Within LDA+U, CuO4PbTi (I4mm, no. 107) is found to have an electronic density of states near the Fermi level (within about 0.2 eV) of 0.114 states/eV per atom.
1T-platinum diselenide was studied in DFT (LDA), where its electronic density of states near the Fermi level (within about 0.2 eV) equals 0.257 states/eV per atom and its Fermi velocity averaged over the Fermi surface equals 4.734 10⁵ m/s.
NbMo2S3Se3 (P3m1) (+0.75% biaxial strain in the (0001) plane) was studied in PBE+D3(BJ), where its electronic density of states near the Fermi level (within about 0.2 eV) equals 0.288 states/eV per atom.
CuInO2 (copper indium oxide) (P4mm, no. 99) was studied in revPBE, where its electronic density of states near the Fermi level (within about 0.2 eV) equals 0.367 states/eV per atom and its Fermi velocity averaged over the Fermi surface equals 4.902 10⁵ m/s.